Relaxed structures from a DFT study of RuO adsorbed on Al/Ru-terminated RuAl(110)

They can include metastable forms and reference structures, such as a clean host or a free molecule. Learned potentials proposed many of the starting structures, and made any amorphous part.

A slab (Al32ORu33), relaxed in rev-vdW-DF2 with the first 32 atoms held:
66
Lattice="10.3674 0 0 -3.4558 9.7744 0 0 0 22.5" pbc="T T F"
Ru 0.864 1.222 6
Al 3.456 1.222 6
Ru 6.048 1.222 6
Al 8.639 1.222 6
Al 0 3.665 6
Ru 2.592 3.665 6
Al 5.184 3.665 6
Ru 7.776 3.665 6
Ru -0.864 6.109 6
Al 1.728 6.109 6
Ru 4.32 6.109 6
Al 6.912 6.109 6
Al -1.728 8.553 6
Ru 0.864 8.553 6
Al 3.456 8.553 6
Ru 6.048 8.553 6
Al 0 0 8.116
Ru 2.592 0 8.116
Al 5.184 0 8.116
Ru 7.776 0 8.116
Ru -0.864 2.444 8.116
Al 1.728 2.444 8.116
Ru 4.32 2.444 8.116
Al 6.912 2.444 8.116
Al -1.728 4.887 8.116
Ru 0.864 4.887 8.116
Al 3.456 4.887 8.116
Ru 6.048 4.887 8.116
Ru -2.592 7.331 8.116
Al 0 7.331 8.116
Ru 2.592 7.331 8.116
Al 5.184 7.331 8.116
Al 5.224 3.722 10.138
Al -1.768 8.495 10.138
Al 3.456 1.222 10.175
Al 8.64 1.222 10.208
Al 0.011 3.657 10.205
Ru 7.793 3.665 10.208
Ru -0.857 6.093 10.208
Al 1.728 6.109 10.208
Ru 4.314 6.125 10.208
Al 6.912 6.109 10.226
Al 3.445 8.56 10.205
Ru 6.031 8.553 10.208
Ru 0.884 1.208 10.268
Ru 6.028 1.234 10.268
Ru 2.611 3.651 10.268
Ru 0.846 8.567 10.268
Ru 4.369 2.511 12.243
Ru -0.912 9.705 12.243
Ru 9.491 2.464 12.299
Ru 0.84 4.892 12.299
Ru 6.035 4.868 12.307
Ru -2.578 7.349 12.307
Ru 2.616 7.325 12.299
Ru 4.333 9.753 12.299
Al 10.33 0.002 12.362
Al 6.949 2.441 12.362
Al 1.685 2.474 12.448
Al 3.442 4.921 12.362
Al 8.613 4.906 12.356
Al 0.015 7.296 12.362
Al 5.211 7.312 12.356
Al 1.771 9.743 12.448
Ru 3.453 1.223 14.016
O 3.442 1.232 15.714

A slab (Al32ORu33), relaxed in rev-vdW-DF2 with the first 32 atoms held:
66
Lattice="10.3674 0 0 -3.4558 9.7744 0 0 0 22.5" pbc="T T F"
Ru 0.864 1.222 6
Al 3.456 1.222 6
Ru 6.048 1.222 6
Al 8.639 1.222 6
Al 0 3.665 6
Ru 2.592 3.665 6
Al 5.184 3.665 6
Ru 7.776 3.665 6
Ru -0.864 6.109 6
Al 1.728 6.109 6
Ru 4.32 6.109 6
Al 6.912 6.109 6
Al -1.728 8.553 6
Ru 0.864 8.553 6
Al 3.456 8.553 6
Ru 6.048 8.553 6
Al 0 0 8.116
Ru 2.592 0 8.116
Al 5.184 0 8.116
Ru 7.776 0 8.116
Ru -0.864 2.444 8.116
Al 1.728 2.444 8.116
Ru 4.32 2.444 8.116
Al 6.912 2.444 8.116
Al -1.728 4.887 8.116
Ru 0.864 4.887 8.116
Al 3.456 4.887 8.116
Ru 6.048 4.887 8.116
Ru -2.592 7.331 8.116
Al 0 7.331 8.116
Ru 2.592 7.331 8.116
Al 5.184 7.331 8.116
Al 1.684 6.038 10.091
Ru 0.87 1.23 10.202
Al 3.46 1.211 10.186
Ru 6.055 1.231 10.231
Al 8.643 1.229 10.15
Al 0.008 3.671 10.225
Ru 2.607 3.651 10.221
Al 5.188 3.69 10.218
Ru 7.787 3.672 10.204
Ru -0.881 6.116 10.215
Al 6.897 6.103 10.179
Al -1.709 8.571 10.223
Al 3.477 8.597 10.232
Ru 4.284 6.156 10.284
Ru 0.905 8.521 10.27
Ru 6.04 8.555 10.284
Ru 2.654 0.084 12.322
Ru 4.235 2.439 12.298
Ru 9.438 2.368 12.269
Al 6.805 2.516 12.325
Ru 6.109 4.937 12.308
Ru 0.914 4.963 12.308
Ru 2.406 7.146 12.26
Ru 7.779 7.239 12.275
Al -3.297 9.723 12.33
Al 5.214 0.108 12.355
Ru 7.912 0.166 12.404
Al 1.629 2.494 12.364
Al -1.647 4.818 12.358
Al 3.55 4.841 12.383
Al -0.11 7.403 12.397
Al 5.222 7.304 12.477
O 4.874 8.54 13.82
Ru 2.919 8.487 14.001

A slab (Al32ORu33), relaxed in rev-vdW-DF2 with the first 32 atoms held:
66
Lattice="10.3674 0 0 -3.4558 9.7744 0 0 0 22.5" pbc="T T F"
Ru 0.864 1.222 6
Al 3.456 1.222 6
Ru 6.048 1.222 6
Al 8.639 1.222 6
Al 0 3.665 6
Ru 2.592 3.665 6
Al 5.184 3.665 6
Ru 7.776 3.665 6
Ru -0.864 6.109 6
Al 1.728 6.109 6
Ru 4.32 6.109 6
Al 6.912 6.109 6
Al -1.728 8.553 6
Ru 0.864 8.553 6
Al 3.456 8.553 6
Ru 6.048 8.553 6
Al 0 0 8.116
Ru 2.592 0 8.116
Al 5.184 0 8.116
Ru 7.776 0 8.116
Ru -0.864 2.444 8.116
Al 1.728 2.444 8.116
Ru 4.32 2.444 8.116
Al 6.912 2.444 8.116
Al -1.728 4.887 8.116
Ru 0.864 4.887 8.116
Al 3.456 4.887 8.116
Ru 6.048 4.887 8.116
Ru -2.592 7.331 8.116
Al 0 7.331 8.116
Ru 2.592 7.331 8.116
Al 5.184 7.331 8.116
Al 3.466 1.228 10.231
Ru 6.055 1.22 10.22
Al 8.645 1.227 10.222
Al 5.18 3.648 10.221
Al -0.015 3.669 10.216
Ru 2.604 3.681 10.192
Ru 7.767 3.667 10.208
Ru -0.864 6.104 10.21
Al 1.73 6.128 10.205
Ru 4.323 6.103 10.201
Al 6.914 6.106 10.217
Al -1.736 8.545 10.207
Al 3.45 8.547 10.212
Ru 6.033 8.54 10.183
Ru 0.847 8.568 10.217
Ru 0.875 1.226 10.263
Ru 7.763 0.003 12.313
Al 6.933 2.442 12.342
Al 1.75 2.682 12.266
Al 8.624 4.813 12.347
Al 3.457 4.898 12.331
Ru 6.034 4.865 12.295
Ru 0.82 4.987 12.292
Ru -2.522 7.261 12.305
Ru 2.622 7.316 12.307
Al 5.208 7.303 12.332
Al 0.027 7.415 12.346
Al 6.857 9.57 12.283
Al 1.766 9.732 12.309
Ru 2.574 0.038 12.398
Ru -0.814 2.381 12.399
Ru 4.365 2.413 12.374
O 2.607 1.638 13.64
Ru 0.665 1.28 14.001

A slab (Al32ORu33), relaxed in rev-vdW-DF2 with the first 32 atoms held:
66
Lattice="10.3674 0 0 -3.4558 9.7744 0 0 0 22.5" pbc="T T F"
Ru 0.864 1.222 6
Al 3.456 1.222 6
Ru 6.048 1.222 6
Al 8.639 1.222 6
Al 0 3.665 6
Ru 2.592 3.665 6
Al 5.184 3.665 6
Ru 7.776 3.665 6
Ru -0.864 6.109 6
Al 1.728 6.109 6
Ru 4.32 6.109 6
Al 6.912 6.109 6
Al -1.728 8.553 6
Ru 0.864 8.553 6
Al 3.456 8.553 6
Ru 6.048 8.553 6
Al 0 0 8.116
Ru 2.592 0 8.116
Al 5.184 0 8.116
Ru 7.776 0 8.116
Ru -0.864 2.444 8.116
Al 1.728 2.444 8.116
Ru 4.32 2.444 8.116
Al 6.912 2.444 8.116
Al -1.728 4.887 8.116
Ru 0.864 4.887 8.116
Al 3.456 4.887 8.116
Ru 6.048 4.887 8.116
Ru -2.592 7.331 8.116
Al 0 7.331 8.116
Ru 2.592 7.331 8.116
Al 5.184 7.331 8.116
Ru 0.866 1.248 10.187
Al 3.469 1.212 10.213
Ru 6.069 1.207 10.238
Al 8.637 1.214 10.221
Al 0.014 3.69 10.203
Ru 2.604 3.657 10.202
Al 5.198 3.656 10.213
Ru 7.792 3.662 10.215
Ru -0.877 6.118 10.213
Al 1.709 6.087 10.203
Ru 4.296 6.098 10.187
Al 6.89 6.097 10.206
Ru 0.872 8.538 10.215
Al -1.724 8.577 10.207
Al 3.462 8.557 10.222
Ru 6.039 8.559 10.278
Al 5.199 0.002 12.339
Al 0.091 0.177 12.304
Ru 4.316 2.446 12.306
Al 6.914 2.429 12.339
Ru -0.871 2.537 12.268
Al 1.744 2.457 12.329
Ru 0.862 4.889 12.327
Al 3.45 4.867 12.329
Ru 6.064 4.855 12.307
Al -1.744 4.96 12.342
Al 5.047 7.186 12.305
Al -0.074 7.322 12.342
Ru 2.501 7.306 12.268
Ru -0.827 9.771 12.307
Ru 7.664 7.409 12.36
Ru 4.356 9.75 12.523
Ru 6.225 8.428 14.065
O 4.754 9.467 14.385

A slab (Al32ORu33), relaxed in rev-vdW-DF2 with the first 32 atoms held:
66
Lattice="10.3674 0 0 -3.4558 9.7744 0 0 0 22.5" pbc="T T F"
Ru 0.864 1.222 6
Al 3.456 1.222 6
Ru 6.048 1.222 6
Al 8.639 1.222 6
Al 0 3.665 6
Ru 2.592 3.665 6
Al 5.184 3.665 6
Ru 7.776 3.665 6
Ru -0.864 6.109 6
Al 1.728 6.109 6
Ru 4.32 6.109 6
Al 6.912 6.109 6
Al -1.728 8.553 6
Ru 0.864 8.553 6
Al 3.456 8.553 6
Ru 6.048 8.553 6
Al 0 0 8.116
Ru 2.592 0 8.116
Al 5.184 0 8.116
Ru 7.776 0 8.116
Ru -0.864 2.444 8.116
Al 1.728 2.444 8.116
Ru 4.32 2.444 8.116
Al 6.912 2.444 8.116
Al -1.728 4.887 8.116
Ru 0.864 4.887 8.116
Al 3.456 4.887 8.116
Ru 6.048 4.887 8.116
Ru -2.592 7.331 8.116
Al 0 7.331 8.116
Ru 2.592 7.331 8.116
Al 5.184 7.331 8.116
Al 5.118 3.612 10.125
Al -1.708 8.605 10.119
Ru 0.864 1.228 10.209
Al 3.45 1.241 10.231
Ru 6.059 1.211 10.205
Al 8.647 1.231 10.214
Al -0.028 3.655 10.192
Ru 2.557 3.695 10.241
Al 6.912 6.131 10.156
Al 1.729 6.159 10.192
Al 3.434 8.544 10.18
Ru 0.853 8.574 10.197
Ru 7.743 3.692 10.29
Ru -0.881 6.124 10.266
Ru 4.34 6.093 10.308
Ru 6.05 8.53 10.293
Ru 6.13 4.721 12.228
Ru 0.988 4.812 12.234
Al 5.138 0.009 12.319
Ru -0.786 2.411 12.325
Ru 4.383 2.478 12.306
Al 0.109 7.292 12.311
Ru -2.48 7.422 12.275
Ru 2.611 7.38 12.305
Ru -0.9 9.698 12.305
Ru 4.322 9.695 12.27
Al 10.33 0.013 12.383
Al 6.995 2.317 12.37
Al 1.811 2.364 12.388
Al -1.522 4.816 12.432
Al 3.543 4.884 12.538
Al 5.226 7.256 12.611
O 3.925 6.359 13.572
Ru 7.197 5.913 13.925
